LAK on r2SCAN geometries predicts that an O atom (bonded to 1 Ga and 2 Zn at 1.79 to 1.96 Å) in a-InGaZnO4 obtained at a quenching rate of 270 K ps⁻¹ (defect-free, quenched sample 7) (remark: such values missed their lab check; a learned potential made the glass) has a ¹⁷O quadrupolar coupling constant C_Q of 5.17 MHz.